Computed values

With r2SCAN, we obtain for ordered Al-for-In substitution (1 per 8 In sites) in indium phosphide (space group F-43m) (charge-neutral In7AlP8 cell with F-43m symmetry, sheared on the (111) plane in the [11-2] direction, remaining stresses relaxed to zero) a separation of the indium–phosphorus neighbours most extended by the load when sheared to 0% strain of 2.570 Å, a separation of the indium–phosphorus neighbours most extended by the load when sheared to 1.4% strain of 2.571 Å, a separation of the indium–phosphorus neighbours most extended by the load when sheared to 3.5% strain of 2.574 Å, a separation of the indium–phosphorus neighbours most extended by the load when sheared to 7% strain of 2.580 Å, a separation of the indium–phosphorus neighbours most extended by the load when sheared to 10.5% strain of 2.588 Å and a separation of the indium–phosphorus neighbours most extended by the load when sheared to 14% strain of 2.597 Å.